Computed values

Formula, Symmetry, Case, Functional, E_vac − EF [eV]
TaRhTe4, "Pmn21, #31", "freestanding sheet, 1L nanosheet", PBE+D3(BJ), 4.44